{"compound": "gas-phase dissociation BMe(NMe3) → BMe + NMe3", "method": "PBE0-D3(BJ)//ωB97X-D3(BJ)", "remark": "not checked against measurements", "dissociation energy at 0 K [eV]": 0.63}
{"compound": "gas-phase dissociation GeMe3(NH2) → GeMe3 + NH2", "method": "CCSD(T)//ωB97X-D3(BJ)", "remark": "not checked against measurements", "dissociation energy at 0 K [eV]": 3.85}
{"compound": "gas-phase bond fission of VOBr yielding VO + Br", "method": "r2SCAN-D4//ωB97X-D3(BJ)", "remark": "not checked against measurements", "dissociation energy at 0 K [eV]": 3.68}
{"compound": "gas-phase dissociation InCl2(OMe) → InCl(OMe) + Cl", "method": "r2SCAN-D4//ωB97X-D3(BJ)", "remark": "not checked against measurements", "dissociation energy at 0 K [eV]": 3.60}